First-principles data

Q: What does HSE06 hybrid DFT give for BaHg(SeO4)2 (R-3)?
A: The calculated band gap is 3.97 eV.

Task: estimate the r2SCAN+U+rVV10 result for CeFe2Br8 (C2/m).
Answer: calculated band gap 0.65 eV

Task: estimate the HSE06 hybrid DFT result for FrPaBr6 (R-3m).
Answer: calculated band gap 3.35 eV

Task: estimate the HSE06 hybrid DFT result for K2Li4AsP (Pmm2).
Answer: calculated band gap 1.50 eV

Task: estimate the HSE06 hybrid DFT result for C2H6NO4RbS2 (P21/c).
Answer: calculated band gap 7.11 eV

Task: estimate the HSE06 hybrid DFT result for PbScInBr6 (P312).
Answer: calculated band gap 3.30 eV

Task: estimate the r2SCAN+rVV10 result for At2Br (C2).
Answer: calculated band gap 0.96 eV

Q: What does HSE06 hybrid DFT give for Na2RaP2 (I4/mmm)?
A: The calculated band gap is 0.90 eV.

Q: What does HSE06 hybrid DFT give for HP-Bi2O3 (P31c)?
A: The calculated band gap is 2.63 eV.
In experiments on Bi2O3 (phase not stated), the band gap is 2.8 eV (n-type).

Task: estimate the HSE06 hybrid DFT result for YMgGaGe2 (P3m1).
Answer: calculated band gap 0.00 eV

Task: estimate the r2SCAN meta-GGA result for KYP2S7 (P2_1/c).
Answer: calculated band gap 3.04 eV

Task: estimate the HSE06 hybrid DFT result for hexagonal P4O10 (R3c).
Answer: calculated band gap 7.71 eV
Experimentally, P4O10 (amorphous) has an optical gap of 8.6 eV (UV absorption edge).

Task: estimate the r2SCAN meta-GGA result for Sc6Mg5In (Cmmm).
Answer: calculated band gap 0.00 eV

Q: What does HSE06 hybrid DFT give for Li4FeRhO6 (C2)?
A: The calculated band gap is 0.69 eV.

Task: estimate the HSE06 hybrid DFT result for CsRbPtH2 (R3m).
Answer: calculated band gap 3.23 eV

Task: estimate the HSE06 hybrid DFT result for Ca4AsSe2I (P2/m).
Answer: calculated band gap 1.28 eV

Q: What does HSE06 hybrid DFT give for Cs3NaU2Se6 (C2/m)?
A: The calculated band gap is 2.34 eV.

Q: What does HSE06 hybrid DFT give for TlCeCuSe3 (Cmcm)?
A: The calculated band gap is 1.26 eV.

Q: What does r2SCAN meta-GGA give for LaYSbO2 (I4mm)?
A: The calculated band gap is 0.00 eV.

Q: What does r2SCAN meta-GGA give for Rb2AgYF6 (P2_1/c)?
A: The calculated band gap is 3.61 eV.

Q: What does HSE06 hybrid DFT give for Al2Se5 (C2/m)?
A: The calculated band gap is 2.06 eV.

Q: What does HSE06 hybrid DFT give for Sc2PtGe2 (C2/m)?
A: The calculated band gap is 0.00 eV.

Q: What does HSE06 hybrid DFT give for Hf3Zr2N4 (C2/m)?
A: The calculated band gap is 0.00 eV.

Q: What does HSE06 hybrid DFT give for CsFeH3CP2O10 (P21/c)?
A: The calculated band gap is 4.18 eV.

Task: estimate the r2SCAN meta-GGA result for NiAuAs2 (P-3m1).
Answer: calculated band gap 0.00 eV

Task: estimate the r2SCAN meta-GGA result for Ra4Cu2Sc2O9 (Fmmm).
Answer: calculated band gap 0.82 eV

Q: What does r2SCAN+rVV10 give for Cs3YAc2S6 (C2/m)?
A: The calculated band gap is 2.81 eV.

Task: estimate the HSE06 hybrid DFT result for KCe2Cl4F3 (Cmmm).
Answer: calculated band gap 4.71 eV

Task: estimate the r2SCAN meta-GGA result for Pt8InGa2 (C2/m).
Answer: calculated band gap 0.00 eV

Q: What does HSE06 hybrid DFT give for La4MgMo2O12 (P-1)?
A: The calculated band gap is 1.93 eV.

Q: What does r2SCAN+rVV10 give for C13H13NOS (Pc)?
A: The calculated band gap is 3.36 eV.

Task: estimate the r2SCAN meta-GGA result for InPaGe2O8 (I-4m2).
Answer: calculated band gap 3.49 eV